DFT results

At the LDA on r2SCAN+rVV10 geometries level, an unsupported (110) slab of rutile GeO₂ (space group P42/mnm) containing 6 cation layers (2×1, bare, 1 Si for Ge per cell (36 Å²), dopants in the cation layer just beneath the outermost one) (remark: not checked against measurements) shows a solution energy (taking up α-cristobalite and giving off rutile GeO2) of 0.220 eV per Si and a dopant-induced shift in the vacuum-level step ΔE_vac (dopant side minus far side) of 0.06 eV.
According to LDA on r2SCAN+rVV10 geometries, an isolated slab with 6 metal-atom layers built from bulk ferroelectric Pca21 ZrO₂ in the (111) orientation (c as the polar axis, 1×2 supercell of area 92 Å², positive and negative faces capped with 2 OH⁻ and 2 H⁺ respectively, 1 Zr replaced by Si in the cation layer nearest the negative face) (remark: not checked against measurements) has a silicon doping energy ΔE for film + SiO2 (α-cristobalite) → doped film + ZrO₂ (monoclinic) of 0.694 eV per Si.
According to r2SCAN+rVV10, an unsupported (110) slab of rutile TiO₂ (space group P42/mnm) containing 6 cation layers (2×1 cell with bare faces: 1 Si substituted for Ti, 38 Å² cell, dopants in the central layers) (remark: not checked against measurements) has a solution energy (taking up α-cristobalite and giving off rutile TiO2) of 1.059 eV per Si and a magnitude of the dopant-induced change in the vacuum potential step across the slab of 0.17 eV.